First-principles data

compound	space group	case	theory	remark	result
the aqueous cleavage of the Ti-O bond of Ti(OH)F2-OTi(OH)3 (a cluster model of TiO2) by HF with H3O⁺	-	3 further explicit waters, etchant at 1 mol/L, its parts already together, a path on which the metal first binds the new group	LC-ωPBE-D3(BJ)/SMD//B3LYP-D4	this method missed its lab check; includes the metal's uptake of water; the metal may hold too few waters; forms with a further bridge, which can be much lower, were left out	Gibbs energy of the product complex relative to the separated reactants (25 °C) -51.5 kJ/mol
an O vacancy holding one H in amorphous In-Sc oxide (In:Sc = 5:1)	-	Fermi level at the conduction band minimum, against ½O2 and ½H2	HISS	a learned potential made the glass; not checked against measurements; some of its traps are shallow in r2SCAN, and may ionise in a larger cell; at some sites another trap is over 1 eV lower	standard deviation over sites of the formation energy (charge -1) 0.55 eV
splitting of surface-bound SiH4 into adsorbed SiH3 and one hydrogen adatom on the silicon-terminated (112) face of tetragonal WSi2 precovered with 8.0 chlorine atoms per square nanometer	-	cell cross-section 1.24 nm^2	RPBE//rev-vdW-DF2	the layer has a lower arrangement that the search missed; the surface itself rearranges; counts from the reactant's rearranged layer; may include a further rebuilding of the surface	energy of the transition state relative to the gas-phase reactant 2.42 eV; energy of the transition state less that on the clean surface, both relative to the gas 1.72 eV
reaction Ru(acac)2(CO)2* → Ru(acac)2(CO)* + CO* on Al-terminated RuAl(100) precovered with 1.9 acac per nm²	-	1.61 nm² cell, acac: acetylacetonate	harmonic transition-state theory on r²SCAN+rVV10//rev-vdW-DF2	the same calculation in rev-vdW-DF2 missed its lab check on clean surfaces' barriers; an adsorbed state may be short-lived; may be too fast, as any rise to the separated fragments isn't counted	log10 of the forward rate constant in s⁻¹ (200 °C) 0.1; log10 of the forward rate constant in s⁻¹ (300 °C) 2.3; log10 of the forward rate constant in s⁻¹ (400 °C) 3.9
heavily carbon-doped BP (F-43m, 2.7×10²¹ dopant atoms/cm³ on 6.25% of the phosphorus sites)	-	periodic dopants in charge state q = 0, undoped lattice parameters from r2SCAN, w/o SOC	TASK on r²SCAN geometries	not checked against measurements	Fermi level below the valence band edge 0.620 eV; Fermi level below the conduction band edge 2.117 eV
phosphorus vacancy in the vicinity of the interface between a pseudomorphic In0.5Ga0.5As layer and InP(001)	-	d = 2.3 Å from interface 1 into InP, NN: 4 In	hybrid DFT (HSE06)	one site in one model; one charge is only metastable; this method missed its lab check	transition level above valence band of In0.5Ga0.5As (+3/+2) -0.01 eV; transition level below conduction band of In0.5Ga0.5As (+3/+2) 0.52 eV; transition level above valence band of InP (+3/+2) 0.45 eV; transition level below conduction band of InP (+3/+2) 0.87 eV; transition level above valence band of In0.5Ga0.5As (+3/+1) -0.24 eV; transition level below conduction band of In0.5Ga0.5As (+3/+1) 0.76 eV
otherwise H-covered 4H-SiC(000-1)	-	reaction F* + H* → HF(g) (recombinative desorption) at two neighbouring top atoms (C-F and C-H), 0.98 nm² cell	r²SCAN+rVV10	its k-points omit Γ, so the gap may be too wide	lowest unoccupied level of the slab (after the step, with any gaseous product gone, relative to vacuum) -3.15 eV
orthorhombic nickel monosilicide (NiSi)	Pnma, No. 62	Sc substitutional on Ni, rich limits from the elemental reference phases or the onset of spontaneous vacancy formation, neglecting secondary compound phases	PBEsol on r²SCAN geometries	not checked against measurements	solution energy (Ni-rich, Sc from bulk Sc) 2.16 eV; solution energy (Si-rich, Sc from bulk Sc) 0.98 eV
CrF3(s)	R-3c	etch reaction CrF3(s) + Hacac(g) → CrF2(acac)(g) + HF(g)	r²SCAN+rVV10	-	overall reaction energy per atom removed 2.96 eV
amorphous In-Ga-Zn-O (In:Ga:Zn = 3:2:1)	-	O atom (of those within 4 Å) whose 1s level changes most at an O vacancy (charge 0)	r²SCAN ΔSCF	not checked against measurements; a learned potential made the glass; some sites may ionize in a larger cell; some sites aren't minima in HSE06; some sites include a lasting rearrangement of the glass	core-level O 1s binding-energy shift (relative to its element's mean in the defect-free film, mean over the 7 sites where it's bonded to 1 In, 1 Ga and 1 Zn) -0.12 eV
antipolar orthorhombic Pbca HfO2 with an erbium cation fraction of 6.25% and a compensating oxygen-vacancy concentration of 1.56% of O sites	-	polar-phase (001) in-plane lattice, ε∥ = -2%, this phase in its lowest-energy epitaxial orientation, single quasirandom Hf30Er2O63 supercell	r²SCAN+rVV10	-	effective coordination number of Er 6.9; mean bond length of Er 2.275 Å; effective coordination number of Hf 6.6; mean bond length of Hf 2.126 Å; effective coordination number of O 3.4; mean bond length of O 2.131 Å
α-quartz germanium(IV) oxide	P3_121, No. 152	oxygen–germanium divacancy, charge -2, atom: Ge with 4 O at 1.68 to 1.81 Å, 3.0 Å from the defect	HSE06 ΔSCF on r²SCAN geometries	such values missed their lab check; an unsure alignment	core-level Ge 2p binding-energy shift (relative to the perfect crystal) -2.06 eV
a 5-atom Pd cluster on monolayer MoTe2	-	lowest heaped or upright form	r²SCAN+rVV10	-	shortest Pd-Pd distance within the cluster 2.59 Å; shortest distance to a surface Te atom 2.52 Å; net Bader charge on the cluster -0.77 e; net Hirshfeld spin moment on the cluster 0.0 μB; adhesion energy against the free cluster frozen in this shape (positive if bound) 6.88 eV
Mn on an Al site at the Al-terminated θ-CuAl2(001)/N-terminated WC-type TaN(0001) coincidence interface	-	one solute per 1.08 nm² of interface, lattice-matched at 3:15 surface cells with a 15° twist, mismatch strain of 0.1% and -3.7% taken up by TaN	DFT (r2SCAN)	this method missed its lab check; an idealized interface, with no sites tried inside the TaN; may depend strongly on the coverage; the conductor would break within itself first; the fracture surfaces are metastable	Rice-Wang change in the work of separation per solute atom (negative if embrittling) (solute on the CuAl2 fracture surface) -0.15 eV; change in the work of separation per area (solute on the CuAl2 fracture surface) -0.02 J/m²
a-Ga-Zn-O (cation ratio Ga:Zn = 1:1)	-	O atom (bonded to 3 Ga at 1.85 to 1.98 Å), pristine structure from quench run 5	HSE06 on r²SCAN geometries	such values missed their lab check; a learned potential made the glass	quadrupole coupling C_Q of ¹⁷O 5.47 MHz
cubic gold dialuminide (AuAl2)	Fm-3m, No. 225	Ir diffusion by exchange with a vacancy, on the Al sublattice, in a pair with one Al vacancy	DFT (r2SCAN)	not checked against measurements; activation energies built on it missed their lab check	migration barrier (in all three dimensions) 2.18 eV; top of the highest hop in which the guest moves (above the lowest guest-vacancy pair) 2.18 eV
interstitial H near the interface of GeO2 on Ge(110)	-	1.3 Å into the amorphous GeO2 from interface 2, bonded to 1 O at charge +1, bonded to 1 O at charge -1	DFT (r2SCAN)	one site in one model; one charge is only metastable; the H stays a proton, with its electrons on the stack's own atoms; its depth differs with its charge; the same calculation in HSE06 missed its lab check	transition level above valence band of Ge (+1/-1) 0.47 eV
(2×2)-O/Ru(0001) (0.25 ML, hcp hollow)	-	O atom (in a molecule with no bond to the surface; bonded to C and Si) of intact adsorbed SiMe3(OEt), surface coverage 0.99 nm⁻²	r²SCAN+rVV10	-	bond length O-C 1.43 Å; bond length O-Si 1.66 Å; height above the adsorbate-free surface's top heavy atom 1.7 Å
isolated Ir adatom on Pd(100)	-	-	r²SCAN+rVV10	this method missed its lab check on metal adatoms; the slab's magnetism may be an artefact	adsorption energy from the free atom (negative if bound) -5.390 eV
[MoO(NO3)(OH)2(H2O)2](aq)	-	distorted octahedral, doublet, ligand bound by 1 O; ligand, in any protonation state: nitrate	ωB97M-V/SMD//B3LYP-D4 with no outer waters	-	spin population on Mo 0.99
TiAl	P4/mmm	free-standing 0.93 nm diameter [110] nanowire, indices of the four-atom cell, 12 atoms per repeat, as Al6Ti6	DFT (r2SCAN)	a lower magnetic state may have been missed; magnetic here, unlike the bulk, perhaps spuriously	density of states at the Fermi level 0.394 states/(eV atom)
the aqueous cleavage of the Sn-O bond of Sn(CH3)(OH)2-OSn(OH)2CH3 (a cluster model of a tin-oxo resist) by HF2⁻ with NH4⁺	-	3 further explicit waters, etchant at 1 mol/L, its parts already together, a path on which the metal first binds the new group	ωB97M-V/C-PCM//B3LYP-D4	this method missed its lab check; includes the metal's uptake of water; the metal may hold too few waters; forms with a further bridge, which can be much lower, were left out	Gibbs energy of the reactant complex relative to the separated reactants (25 °C) -29.9 kJ/mol; Gibbs energy of the first transition state relative to the separated reactants (Sn-F forms, 25 °C) -6.3 kJ/mol; Gibbs energy of the second transition state relative to the separated reactants (Sn-F forms, 25 °C) -28.5 kJ/mol; Gibbs energy of the second intermediate relative to the separated reactants (with the bond whole and a new group other than water on the metal, 25 °C) -72.0 kJ/mol; Gibbs energy of the third transition state relative to the separated reactants (2 H transfers, 25 °C) -48.8 kJ/mol
gallium mononitride (GaN)	-	native N interstitial adjacent to a Sc substitutional on Ga, charge +2, spin 1/2, about Cs symmetry, nucleus: Sc with 6 N at 2.02 to 2.40 Å, part of the defect, 2.36 Å from the atom with the most spin	PBEsol on HSE06 geometries	-	net spin on the atom (in its Voronoi cell) 0.034 electrons
(0001)-oriented β-Si3N4 functionalized with OH (6.0 nm⁻²) and NH (6.0 nm⁻²)	-	ordered monolayer of the aminosilane C15H33NSi (O-H* + R-SiMe2(NMe2) → O-SiMe2R* + HNMe2, R = undec-10-enyl), 2 × 10¹⁴ molecules/cm², 1 per cell	r²SCAN+rVV10 on rev-vdW-DF2 geometries	this kind of calculation missed its lab check; such changes were mostly too negative	change in work function on coating (the step in the vacuum level, with no band bending) -0.98 eV
gaseous AlMe3(NHMe2)	-	name: (dimethylamine)trimethylaluminium	G0W0@ωB97X-D3(BJ)//ωB97X-D3(BJ)	not checked against measurements	binding energy of occupied level 2 (counted from the highest, with levels of like energy grouped) 10.8 eV; binding energy of occupied level 3 (counted from the highest, with levels of like energy grouped) 12.8 eV; binding energy of occupied level 4 (counted from the highest, with levels of like energy grouped) 13.1 eV; binding energy of occupied level 5 (counted from the highest, with levels of like energy grouped) 14.3 eV; binding energy of occupied level 6 (counted from the highest, with levels of like energy grouped) 15.0 eV; binding energy of occupied level 7 (counted from the highest, with levels of like energy grouped) 16.3 eV
zinc monoxide (ZnO)	-	Mg substitutional on Zn adjacent to an Ag substitutional on Zn, charge +1, spin 1, about C1 symmetry, nucleus: Zn with 4 O at 1.95 to 2.01 Å, 3.41 Å from the atom with the most spin	r²SCAN on HSE06 geometries	the isotropic part lacks core polarization	isotropic ⁶⁷Zn hyperfine coupling a -6.09 MHz; axial ⁶⁷Zn hyperfine coupling b (A∥ = a + 2b) -0.78 MHz
zircon-type ZrSiO4	-	P substitutional on Si, charge 0, spin 1/2, about Cs symmetry, nucleus: Zr with 8 O at 2.19 to 2.33 Å, with the most spin	r²SCAN on HSE06 geometries	hardly checked against measurements for such a metal; this charge is never the stable one; much of the isotropic part may be the PAW potential's error; the isotropic part is numerically unsure by about 3 MHz; the orbital term is left out, and may be large; the isotropic part lacks core polarization; in a test radical the isotropic part was over 25% off the all-electron value	isotropic ⁹¹Zr hyperfine coupling a 157 MHz
Langmuir–Hinshelwood step Al(CH3)2* + WBr5* → Al(CH3)2Br* + WBr4* on W(110)	-	-	RPBE//rev-vdW-DF2	the saddle is mainly another motion than the bond's breaking; a reactant or product has no intact minimum; further bonds break past the saddle	activation barrier from the separately adsorbed reactants 0.30 eV
clean Cu(111)	-	C atom (bonded to 2 H, N and C; one of 4 alike) of intact adsorbed Hf(NEtMe)4, surface coverage 0.67 nm⁻²	r²SCAN+rVV10	-	shortest bond length C-H 1.10 Å; longest bond length C-H 1.11 Å; bond length C-N 1.45 Å; bond length C-C 1.51 Å; height above the adsorbate-free surface's top heavy atom 3.3 Å
p(2×2) asymmetric-dimer reconstruction of clean Ge(100)	-	C atom (in CH2; bonded to 2 H, and to 2 Ge of the surface) of reacted CH2 (inserted into a surface Ge-Ge bond), surface coverage 0.78 nm⁻²	HSE06 ΔSCF on r²SCAN+rVV10 geometries	other products may be lower	core-level C 1s binding energy (from the vacuum level of the adsorbate-free surface, calibrated to one measured line) 288.34 eV
low-density amorphous structure of InGaZnO4 at 5.24 grams per cubic centimetre	-	Ga atom (bonded to 4 O; 4.00 Å from the defect) at an O vacancy (charge +2; the missing O was bonded to 1 In, 1 Ga and 1 Zn; nearest metals Zn at 1.8 Å, In at 2.3 Å, Ga at 2.5 Å, Ga at 3.5 Å and In at 4.0 Å)	HSE06 on r²SCAN geometries	such values missed their lab check; a learned potential made the glass; includes a lasting rearrangement of the glass	quadrupole coupling C_Q of ⁷¹Ga 25.9 MHz
a CuInP2S6-type monolayer of CuLaP2Se6	-	lowest form kept from a search in a 1×2 cell, on the polar form's lattice, space group P1	r²SCAN+rVV10	not checked against measurements; only roughly relaxed, and may have returned to the polar or another known form	energy relative to the polar form -185.00 meV per 10-atom cell; magnitude of the electrostatic potential step across it 0.35 V; thickness between its outer atomic planes 4.53 Å